Calculated properties

At the BLYP level, a CoAg(10-10) slab (R-3m, no. 166) (6.2 Å film) (remark: doubtful: it includes the strain energy of another functional's geometry) shows a specific surface energy of 0.52 J/m2.
At the PBE level, Cu2OSe (P-4m2, no. 115) shows a DOS within ~0.4 eV of EF of 0.419 states/eV per atom, a Hill shear modulus of 9.79 GPa, a Hill-averaged Young's modulus of 28.37 GPa, a C11 of 114.9 GPa, a C12 of 57.21 GPa and a C13 of 85.39 GPa.
According to r2SCAN, a substitutional Y impurity at the La site (Y_La) (6-fold site) in La3Ag4Sn4 (C2/m, no. 12) (1 in 9) (remark: doubtful: it includes the strain energy of another functional's geometry) has a substitution energy of 0.40 eV.
According to TPSS, BiSbSe2Te (R3m, no. 160) has an electron effective mass of 0.12 m_0.
At the LDA level, Si5CGe4 (Imm2, no. 44) (remark: doubtful: it includes the strain energy of another functional's geometry) shows a heat of formation of 0.14 eV atom⁻¹.
At the r2SCAN level, an orthorhombic MoB(001) slab (9.2 Å film) (remark: doubtful: it includes the strain energy of another functional's geometry) shows a specific surface energy of 3.58 J/m2.
At the PBE level, a neutral F interstitial in Hf3GeO8 (P-43m) (24-atom cell) shows a total magnetization of the cell of 0.996 Bohr magnetons and a maximum site-projected spin moment of 0.096 Bohr magnetons.
According to PBEsol, an antifluorite Mg2Pb(110) slab (19.6 Å film) (remark: doubtful: it includes the strain energy of another functional's geometry) has a specific surface energy of 0.59 J/m2.
At the PBE level, the (100) surface of HfO2 (P42/nmc) (8.9 Å film) (remark: doubtful: it includes the strain energy of another functional's geometry) shows a specific surface energy of 1.50 J/m2.
At the PBEsol level, a MnWSi2(010) slab (Amm2, no. 38) (6.0 Å film) (remark: doubtful) shows a specific surface energy of 2.90 J/m2.
According to r2SCAN+D3(BJ), a two-dimensional crystal of ordered HfS1.5Se0.5 (Cm, no. 8) (3 layers) has a cleavage energy Ecl of 0.34 J/m2.
At the rev-vdW-DF2 level, a neutral Mo vacancy (V_Mo) (site 2 of 2) in NbWMo2S8 (P3m1, no. 156) (36-atom cell) shows a DOS within ~0.4 eV of EF of 0.427 states/eV per atom.
According to PBEsol, an ordered Ga0.8Al0.2P(11-20) slab (R3m, no. 160) (3.9 Å film) has a valence band maximum below the vacuum level of 5.68 eV.
According to PBE, a (0001) surface slab of TaGe2 (about 11 Å thick, with Al for the outermost Ge) has a DOS within ~0.2 eV of EF of 0.601 states/eV per atom.
At the PBE level, a Mo3CrN4(11-20) slab (P-6m2, no. 187) (4.2 Å film) (remark: doubtful) shows an average nearest-neighbor distance ⟨dNN⟩ of 2.020 angstrom, a slab thickness between the outermost nuclei of 2.760 angstrom and a shortest interatomic distance d_min of 1.900 angstrom.
According to PBE, neutral interstitial H (H_i) in ordered HfVGe0.5Si0.5 (P4mm, no. 99) (24-atom cell, from the pure elements) has a formation energy E_f of -0.25 eV.